## cubic yttrium oxide, Al_Y-H_i complex, charge 0, spin 1/2, on the Y site with 6 O at a mean 2.28 Å, about C1 symmetry, nucleus: Y with 6 O at 2.20 to 2.46 Å, 3.97 Å from the atom with the most spin
HSE06 results
remark: this charge is never the stable one; the isotropic part lacks core polarization
⁸⁹Y Fermi contact coupling a_iso: -16.9 MHz
anisotropic ⁸⁹Y hyperfine parameter b (A∥ = a + 2b): -2.40 MHz